First-principles data

| Crystal | Theory | Cl-H distance (new bond in the second product) [Å] | Cl-H Mayer bond order (new bond in the second product) | Hirshfeld charge on the Cl in the second product [e] |
|---|---|---|---|---|
| the gas-phase abstraction Si(CH3)3(N(CH3)2) + Cl → Si(CH2)(CH3)2(N(CH3)2) + HCl | ωB97X-D3(BJ) | 1.28 | 0.99 | -0.13 |